Simulation summary

Crystal & Case & Functional & Remark & Barrier of the easiest single hop [eV] & Solution energy at the easiest hop's saddle (against bulk Sb) [eV] \\
\hline
additional antimony atom in the amorphous W₆₄B₂₀N₁₆ matrix & inserted into the largest voids, then relaxed, average over sites & RPBE on r2SCAN geometries & the same calculation in r2SCAN missed its lab check; a learned potential made the glass; the glass settled further at some sites; other atoms move most in some hops; single hops understate the barrier to diffusion & 2.19 & 4.53 \\